1. Hg5SeTe4 (I-4): PET-OMat-S+D3(BJ) (machine-learned potential) V/N 34.0 Å^3/atom
2. Co1 K2 Se2 (Ibam, no. 72), ferromagnetic order: PBEsol V/N 27.4 Å^3/atom